MACE-MPA-0 (machine-learned potential) gives Pd substituting for Cu in AgCuNiSn (Ama2) (1 in 8) a substitution energy E_sub of -0.78 eV.
DFT-r2SCAN gives vanadium substituting for titanium in LiNbO3-type MgTiO3 (R3c, no. 161) (1 out of 8) a substitution energy E_sub of 2.57 eV.
r²SCAN+rVV10 gives silver substituting for lead (8-fold site) in orthorhombic PbZrO3 (1 out of 8) a substitution energy E_sub of 3.24 eV.
MACE-MPA-0 (machine-learned potential) predicts that tin substituting for vanadium in VW2 (I4/mmm, no. 139) (1 out of 9) has a substitution energy E_sub of 2.13 eV.
DFT-r2SCAN predicts that chlorine substituting for sulfur in CuIn3P2S2 (P-4m2, no. 115) (1 out of 8) has a substitution energy E_sub of 0.70 eV.
MACE-MPA-0 (machine-learned potential) gives gold substituting for iridium in W6IrCo (Pm-3, no. 200) (1 out of 4) a substitution energy E_sub of 1.60 eV.
rVV10 predicts that chlorine substituting for selenium (site 2 of 2) in SeS (P212121, no. 19) (1 out of 16) has a substitution energy E_sub of 0.14 eV.
PET-OMAD-S (machine-learned potential) gives As substituting for Sn in MgLaSn (P63/mmc) (1 in 12) (remark: doubtful: it relaxed to a cell whose proportions differ from the given one's by over 8%) a substitution energy E_sub of -0.62 eV.
vdW-DF-cx gives aluminum substituting for zinc (site 5 of 6) in Zn6STe5 (Pm, no. 6) (1 out of 12) (remark: doubtful: it includes the strain energy of another functional's geometry) a substitution energy E_sub of 0.96 eV.
vdW-DF3-opt1 gives Se substituting for Sb (site 2 of 8) in InGa4Al3Sb8 (Cm) (1 in 24) (remark: doubtful: it includes the strain energy of another functional's geometry) a substitution energy E_sub of -0.59 eV.
DFT-r2SCAN gives niobium substituting for palladium (next to 9 Pd and 5 Ti) in Ti3Pd5 (P4/mmm, no. 123) (1 out of 20) a substitution energy E_sub of 2.06 eV.
BEEF-vdW predicts that silver substituting for platinum in Hf5Co2Pt (Fmmm, no. 69) (1 out of 4) (remark: doubtful: it includes the strain energy of another functional's geometry) has a substitution energy E_sub of 2.29 eV.